Task: estimate the PBE0@PBE result for the (110) surface of SiTe2 (I-42d) (20.0 Å film).
Answer: electron affinity 4.00 eV

Task: estimate the PBE result for a (112̄0)-oriented surface of B₂NP (No. 160) (8.7 Å film).
Answer: electron affinity 4.60 eV

Task: estimate the HSE06 result for the (010) surface of Ga2AlAsSb2 (Imm2) (6.4 Å film).
Answer: electron affinity 4.63 eV

Task: estimate the PBE result for a (112̄0)-oriented surface of Cd₅S₃Se₂ (No. 160) (4.3 Å film).
Answer: electron affinity 3.89 eV

Task: estimate the LDA result for a 2D sheet of Janus PtSSe (No. 156) (2 layers) (remark: doubtful).
Answer: electron affinity 4.30 eV

Task: estimate the PBE result for a (110)-oriented surface of Sc₃Y₂N₅ (No. 139) (7.1 Å film).
Answer: electron affinity 2.97 eV

Q: What does PBEsol give for a (110)-oriented surface of cubic InN (7.1 Å film)?
A: The electron affinity is 4.71 eV.
When InN (P63mc) is measured, the electron affinity is 5.8 eV (approximate).

Q: What does HSE06@PBE give for the (10-10) surface of wurtzite MgTe (P63mc) (15.8 Å film)?
A: The electron affinity is 3.05 eV.

Task: estimate the LDA result for a 2D sheet of WMoSe₂Te₂ (No. 8) (2 layers).
Answer: electron affinity 4.12 eV

Task: estimate the r²SCAN+rVV10 result for a sheet of NbOI2 (C2) (1 layer).
Answer: electron affinity 4.38 eV

Q: What does PW91 give for a (112̄0)-oriented surface of KNaI₂ (No. 166) (7.1 Å film)?
A: The electron affinity is 1.53 eV.

Task: estimate the PBE result for a (010)-oriented surface of lautite (CuAsS) (No. 62) (3.8 Å film).
Answer: electron affinity 4.93 eV

Q: What does PBE+D3 give for a (010)-oriented surface of SnGe₂ (No. 44) (12.8 Å film, hydrogen-capped)?
A: The electron affinity is 3.98 eV.

Q: What does PBE give for a (101̄0)-oriented surface of wurtzite ZnSe (7.0 Å film)?
A: The electron affinity is 3.89 eV.
In experiments on ZnSe (F-43m), the electron affinity is 4.1 eV.

Q: What does PBE+D3(BJ) give for a (112̄0)-oriented surface of GaAl₄As₅ (No. 160) (6.1 Å film)?
A: The electron affinity is 5.02 eV.

Task: estimate the SCAN result for the (100) surface of LiBeAs (P4/nmm) (5.6 Å film).
Answer: electron affinity 3.71 eV